formula; symmetry; case; functional; remark; substitutional energy [eV]
NaAu2; Fd-3m; In substituting for Au, 1 in 16; PBE; -; 0.10
W₄Se₇Te; #156; I atom occupying a Se lattice site (I(Se)) (site 2 of 7), 1 of 28 replaced; LDA; doubtful: it includes the strain energy of another functional's geometry; 1.65
Hf2SSeTe2; Cm; Cl substituting for S (site 2 of 2), 1 in 4; SevenNet-0 (machine-learned potential); doubtful: it includes the strain energy of another functional's geometry; -0.12
CsK₃Cl₄; #12; Ba atom occupying a Cs lattice site (Ba(Cs)), 1 of 4 replaced; PBE+D3(BJ); doubtful: it includes the strain energy of another functional's geometry; 0.93
ZrTi₂N₃; #139; Mo atom occupying a Zr lattice site (Mo(Zr)), 1 of 5 replaced; optB88-vdW; doubtful: it includes the strain energy of another functional's geometry; 2.87
Fe₂Ni; #139; Cr atom occupying a Fe lattice site (Cr(Fe)), doped at 1 in 18, biaxially strained by -2% in the (001) plane; PBE; doubtful; -0.02
CuPt-ordered In₂PAs; -; Sn atom occupying an In lattice site (Sn(In)) (next to 3 As and 1 P), 1 of 14 replaced; PET-OMat-S (machine-learned potential); -; 0.38
ReRu₃; #194; Cd atom occupying a Re lattice site (Cd(Re)), 1 of 6 replaced; PBE; -; 2.27
WMoCuAl₅; #123; Ti atom occupying a Mo lattice site (Ti(Mo)), 1 of 4 replaced; SevenNet-0 (machine-learned potential); -; -0.01
Al₅Sb₄Bi; #119; Se atom occupying a Bi lattice site (Se(Bi)), 1 of 5 replaced; PET-OMat-S (machine-learned potential); -; -1.07
Ga2O3; Ia-3; H substituting for O, 1 in 24; r²SCAN; -; 5.70
wurtzite GaAs; #186; Al atom occupying a Ga lattice site (Al(Ga)), 1 of 24 replaced; MACE-MPA-0 (machine-learned potential); -; -0.29
Ga₅AlP₃As₃; #6; Si atom occupying an As lattice site (Si(As)) (site 2 of 3), 1 of 6 replaced; r²SCAN; -; 1.92
α-Si₃N₄; #159; Sb atom occupying a Si lattice site (Sb(Si)) (site 2 of 2), 1 of 12 replaced; PBEsol; -; 6.60
HfPtSe3Te; P3m1; Y substituting for Hf, 1 in 4; PBE; doubtful: it includes the strain energy of another functional's geometry; -0.85
CaBe2Ge2; P4/nmm; Hf substituting for Ca, 1 in 8; r²SCAN; doubtful: it includes the strain energy of another functional's geometry; 1.71